1. α-quartz SiO2 (0001), 9.7 F/nm², etch step (*O)SiF3 + Cl(g) → *O• + SiClF3(g) (Cl• breaking the last Si-O back bond, from the Si side; once the site has reacted with 1 HF), 1.44 nm² cell: r²SCAN+rVV10 Bader atomic charge of the reacting oxygen atom in the transition-state structure -1.10 e, Bader atomic charge of the reacting silicon atom in the transition-state structure 3.34 e, Bader atomic charge of the reacting chlorine atom in the transition-state structure -0.68 e